First-principles data

[DFT-r2SCAN] Ti4Co3Cu (Pmmm), +4.5% shear strain between [100] and [010] (remark: doubtful): theoretical Eg = 0.00 eV
[MS1] Al2AgCu5 (P4/mmm): theoretical Eg = 0.00 eV
[PBEsol+D3(BJ)] stannite Cu2HgSnTe4: theoretical Eg = 0.00 eV
[WC] BaSi4O9 (C2): theoretical Eg = 4.49 eV
[rVV10+SOC] Cd2Au3Si (R-3m), using the Cd2Ni3Si cell parameters: theoretical Eg = 0.00 eV
[DFT-HSE06] RbCrS2 (R3m): theoretical Eg = 2.49 eV
[DFT-r2SCAN] ordered BaMgSe0.5S1.5 (Pmm2): theoretical Eg = 2.59 eV
[HISS] MgAg2GeO4 (I-4): theoretical Eg = 2.87 eV
[WC] ordered BaSe0.5Te0.5 (P4/mmm): theoretical Eg = 1.59 eV
[PBEsol+D3(BJ)] LaLi4In (Cmmm): theoretical Eg = 0.00 eV
[DFT-PBEsol] PbPtO4 (I4_1md): theoretical Eg = 0.16 eV
[DFT-HSE06] MgV2O6 (C2/m), -3.6% uniaxial deformation along [100], cell otherwise fixed (remark: doubtful: a label or description may not fit the structure that was computed): theoretical Eg = 4.26 eV